Computed values

| Compound | Symmetry | Case | Functional | Remark | Theoretical direct band gap [eV] | experiment |
|---|---|---|---|---|---|---|
| Ge2 Li1 Na1 O10 Ta2 | C2 | - | LDA | - | 3.361 | - |
| Cd4 Mg2 Se1 Te5 | Pmm2 | - | PBE0@PBE | - | 2.586 | - |
| indium monosulfide (InS) | P6₃mc | - | PBE+D3(BJ) | - | 0.751 | InS (β, orthorhombic): smallest direct gap = 2.58 eV |
| Br1 F1 N2 Ti2 | - | sheet, biaxial strain ε_∥ = +1% | HSE06 | - | 1.593 | - |
| MgCdSiGeO6 | R3 | - | PBE0@PBE | - | 5.272 | - |
| Ba2 O6 Ti1 Zr1 | Fm-3m | - | HSE06 | - | 3.820 | - |
| B1 calcium sulfide | - | - | HSE06 | - | 4.531 | smallest direct gap = 5.34 eV (NaCl type, single crystal, 2 K, direct gap at X point) |
| Ge1 Hf1 N4 Sn2 | Cm | - | GW (G₀W₀@PBE) | - | 2.128 | - |
| TiWO5 | Pmc21 | +2.25% shear strain between [001] and [010] | PBE | doubtful: the cell may not be fully relaxed | 0.877 | - |
| Mo1 O8 Te1 Zr1 | P3m1 | - | PBE | - | 3.208 | - |
| ordered Na₀.₂₅Rb₀.₇₅H | Pmmm | +1% axial strain along [010] at fixed cross-section | HSE06@PBE | - | 3.339 | - |
| aluminum nitride (AlN) | - | biaxially strained by -4.5% in the (11-20) plane, cell otherwise fixed | GW (G₀W₀@PBE) | - | 6.419 | unstrained AlN (wurtzite, P63mc): band gap = 6.0 eV (300 K) |
| ordered W₀.₅Mo₀.₅Se₂ | - | sheet | PW91 | - | 1.556 | - |
| Ba1 Bi1 Cd1 F1 | P4/nmm | +2% strain applied along the [001] axis | PBE0@PBE | - | 1.510 | - |
| Mo1 Si6 W2 | C222 | under 16 GPa | HSE06 | - | 1.134 | - |
| Cl1 Na3 O1 | Pm-3m | biaxial ε_∥ = +2%, (001) plane | GW (G₀W₀@PBEsol) | - | 4.237 | - |